Simulation summary

| Crystal | Space group | Case | Functional | Average Mössbauer isomer shift (IS) referenced to CaSnO3 or SnO2 [mm/s] |
|---|---|---|---|---|
| YFe6Sn6 | Immm | recoil-free γ-ray resonance absorption by tin-119 | r²SCAN | 1.77 |
| Na3Au2Sn4 | C2/m | recoil-free γ-ray resonance absorption by tin-119 | r²SCAN | 2.09 |
| La2RhCu3Sn4 | P-4m2 | recoil-free γ-ray resonance absorption by tin-119 | r²SCAN | 1.80 |
| Sn4GeSe6 | Cc | recoil-free γ-ray resonance absorption by tin-119 | r2SCAN+rVV10 | 3.50 |
| Sn3Se4 | C2/m | recoil-free γ-ray resonance absorption by tin-119 | r2SCAN+rVV10 | 3.01 |
| Sr2Pd4Sn3As | P-4m2 | recoil-free γ-ray resonance absorption by tin-119 | r²SCAN | 1.93 |
| Ba3Sn11 | Immm | recoil-free γ-ray resonance absorption by tin-119 | r²SCAN | 2.62 |
| La2Pt3AgSn4 | P-4m2 | recoil-free γ-ray resonance absorption by tin-119 | r²SCAN | 1.62 |
| La2Sn5 | Cmmm | recoil-free γ-ray resonance absorption by tin-119 | r²SCAN | 2.39 |
| Co4InSn6 | I-42m | recoil-free γ-ray resonance absorption by tin-119 | r²SCAN | 1.99 |
| Y2Sn3 | P-1 | recoil-free γ-ray resonance absorption by tin-119 | r²SCAN | 2.07 |
| Sr2IrSn6 | Amm2 | 119Sn Mössbauer spectrum | r²SCAN | 2.12 |
| Co2Sn3Se3 | R-3 | 119Sn Mössbauer spectrum | r²SCAN | 2.35 |
| La2MgIr3Sn4 | P-4m2 | recoil-free γ-ray resonance absorption by tin-119 | r²SCAN | 1.59 |
| Nb10Sn3Ge3 | Fmm2 | recoil-free γ-ray resonance absorption by tin-119 | r²SCAN | 1.55 |
| KSn2(PO4)3 | R-3 | recoil-free γ-ray resonance absorption by tin-119 | r²SCAN | -0.29 |
| Ba2PtAu3Sn4 | P-4m2 | recoil-free γ-ray resonance absorption by tin-119 | r²SCAN | 2.03 |
| CaAgSn2 | I4/mmm | recoil-free γ-ray resonance absorption by tin-119 | r²SCAN | 2.41 |
| Nb2Rh2SnGe | Pm | recoil-free γ-ray resonance absorption by tin-119 | r²SCAN | 1.48 |
| MgPt3Sn5 | C2/c | recoil-free γ-ray resonance absorption by tin-119 | r²SCAN | 1.86 |
| SrAu2Sn2 | P21/m | 119Sn Mössbauer spectrum | r²SCAN | 2.04 |
| La6Pd2Sn | Immm | recoil-free γ-ray resonance absorption by tin-119 | r²SCAN | 1.92 |
| BaSn5Te6 | C2/m | recoil-free γ-ray resonance absorption by tin-119 | r2SCAN+rVV10 | 3.60 |
| Rb3KMg2Sn2 | Pm | recoil-free γ-ray resonance absorption by tin-119 | r²SCAN | 2.07 |
| Pr3Mn4Sn4 | Immm | recoil-free γ-ray resonance absorption by tin-119 | r²SCAN | 1.72 |
| La2Pd3GaSn4 | P-4m2 | recoil-free γ-ray resonance absorption by tin-119 | r²SCAN | 1.77 |
| stannous sulfide (SnS) | P212121 | recoil-free γ-ray resonance absorption by tin-119 | r2SCAN+rVV10 | 3.27 |
| BaSrSn3 | Cmcm | recoil-free γ-ray resonance absorption by tin-119 | r²SCAN | 2.21 |
| La4CoSn2 | P21/m | recoil-free γ-ray resonance absorption by tin-119 | r²SCAN | 1.88 |
| Zr3Cu4Sn4 | Immm | recoil-free γ-ray resonance absorption by tin-119 | r²SCAN | 1.56 |
| Sr2RhSn8 | P4/mmm | recoil-free γ-ray resonance absorption by tin-119 | r²SCAN | 2.47 |
| LaAu3Sn2 | Immm | recoil-free γ-ray resonance absorption by tin-119 | r²SCAN | 1.99 |